DFT results

| Compound | Symmetry | Case | Functional | Surface energy σ [J m-2] |
|---|---|---|---|---|
| half-Heusler SnInLi | F-43m | (210) surface | r²SCAN+rVV10 | 0.77 |
| CrLu3Pr3SbTe | Pnnm | (010) surface | DFT-r2SCAN | 0.80 |
| IrMn2 | I4_1/amd | (001) surface | DFT-r2SCAN | 2.40 |
| WTa2Si | P4_2/nbc | (110) surface | DFT-r2SCAN | 2.59 |